Computed values

* Ta (Im$\bar{3}$m, #229), strained along the (111) plane normal, no lateral cell relaxation: r2SCAN (remark: past the first instability in r2SCAN) bond length d of the most stretched Ta–Ta pair at a tensile strain of 45% 4.148 Å, bond length d of the most stretched Ta–Ta pair at a tensile strain of 48% 4.233 Å, bond length d of the most stretched Ta–Ta pair at a tensile strain of 51% 4.319 Å, bond length d of the most stretched Ta–Ta pair at a tensile strain of 54% 4.405 Å